## clean cubic TaN(100) in a distorted geometry, surface Ta atom (bonded to 5 N, and to C of the adsorbate; 0.6 Å below the adsorbate-free surface's top heavy atom) beside intact adsorbed Pt(MeCp)Me3, θ = 0.65 nm⁻²
r2SCAN+rVV10 results
remark: the thin slab distorts; the surface is metastable, as it has a lower form; partly dissociated, with a bond stretched by over 18%
shortest bond length Ta-N: 2.17 Å
longest bond length Ta-N: 2.29 Å
bond length Ta-C (to the adsorbate): 2.32 Å